## elementary step SiFCH₃* + * → SiCH₃* + F* on tetragonal WSi₂(112) with Si termination
rev-vdW-DF2 results
remark: the surface itself rearranges
Si-F distance in the transition state (breaking bond): 1.84 Å
magnitude of the transition state's imaginary frequency (rigid slab): 163 cm-1
net Bader charge on the adsorbate in the transition state: -0.23 e
zero-point correction to the forward barrier: -0.03 eV

## surface reaction SiF₂N(CH₃)₂* → SiFN(CH₃)₂* + F* on the Si-terminated IrSi(011) surface (axes b < a < c)
rev-vdW-DF2 results
Si-F distance in the transition state (breaking bond): 1.99 Å
magnitude of the transition state's imaginary frequency (rigid slab): 190 cm-1
net Bader charge on the adsorbate in the transition state: -0.13 e
zero-point correction to the forward barrier: -0.04 eV

## the reaction SiF2I* → SiFI* + F* on Si-terminated NiSi2(111)
rev-vdW-DF2 results
Si-F distance in the transition state (breaking bond): 1.81 Å
magnitude of the transition state's imaginary frequency (rigid slab): 93 cm-1
net Bader charge on the adsorbate in the transition state: -0.36 e
zero-point correction to the forward barrier: -0.04 eV